- CaCuSi3 [I4mm, tetragonal]: DFT (PBEsol) out-of-plane (c-axis) ρλ product 49.09 10⁻¹⁶ Ω m²
- MoTiSe2Te2 [P2/m, monoclinic]: r2SCAN+rVV10 incompressibility 37 GPa
- Mg4Cu3AgSb4 [P-43m, cubic]: DFT (PBEsol) cell volume per atom 20 Å3/atom
- TaIr2Ga [I4/mmm]: DFT (r2SCAN) cell volume per atom 15 Å3/atom
- MgYAg2 [Fm-3m, cubic]: PET-OMAD-S (machine-learned potential) cell volume per atom 20 Å3/atom
- Ca3Hf2ZrSb6 [Cm, monoclinic]: DFT (r2SCAN) calculated density 6.301 g cm⁻³, nearest-neighbor distance averaged over all atoms 2.983 Å, cell length a 7.292 Å, b-axis length 12.62 Å, c lattice constant 7.824 Å, lattice parameter β (conventional cell) 108.1 °
- Ga5Al3Sb4As4 [Amm2], -3% uniaxial strain along [100]: DFT (PBEsol) lowest optical phonon frequency at Γ (imaginary shown as negative) 45.35 1/cm
- C54 RuAl2: DFT (PBEsol) lowest optical phonon frequency at Γ (imaginary shown as negative) 133.1 1/cm
- magnesium hexafluorogermanate [Fm-3m, cubic]: PET-MAD-S 1.6 (machine-learned potential) cell volume per atom 13 Å3/atom
- SnZnSe2 [Pmmn, orthorhombic]: rVV10 arithmetic mean of the Voigt and Reuss shear moduli 13.82 GPa, Young's modulus E in the Hill approximation 35.82 GPa, Hill-averaged Poisson ratio 0.296
- ordered Sn0.25Ge0.375Si0.375 [Cmm2, orthorhombic]: DFT (PBEsol) transverse wave speed cT in a polycrystalline solid 3.028 km/s, Debye characteristic temperature from elastic data 344.9 K
- In2AlNSb2 [P3m1], at 6 GPa: DFT (PBEsol) calculated bandgap 0.0 eV